Computed values

PBEsol predicts that chromium(III) selenide (No. 163) (+2% (0001) biaxial strain) has a magnetization M of 1.20 μ_B/atom.
PET-OMat-S (machine-learned potential) predicts that Y2IrPd3 (No. 166) has a compression modulus of 132 GPa.